| compound | space group | system | method | volume [Å³/atom] |
|---|---|---|---|---|
| tetragonal IrNi$_2$InB | #123 | - | PET-OMat-S (machine-learned potential) | 12.9 |
| tetragonal Ba$_3$Ti$_2$S$_7$ | #139 | at 0.5 GPa | PET-OMAD-S (machine-learned potential) | 23.2 |